According to r²SCAN, the Sc-Ti-Zn compound Sc₃Ti₂Zn₃ in Immm, orthorhombic has an orbital-resolved DOS at EF for Sc 3d (eV⁻¹ per Sc atom) of 1.06, an orbital-resolved DOS at EF for Ti 3d (eV⁻¹ per Ti atom) of 1.03 and an orbital-resolved DOS at EF for Zn 3d (eV⁻¹ per Zn atom) of 0.018.